[GGA-PBE] NaCoCl3 (Cc, monoclinic): calculated band gap = 1.1 eV
[r²SCAN] Cs2CoS2 (Ibam, orthorhombic): calculated band gap = 1.5 eV
[HSE] Tl2HgO2 (C2/m, monoclinic): calculated band gap = 2.0 eV
[HSE] Mg2ThI6 (P3m1): calculated band gap = 0.8 eV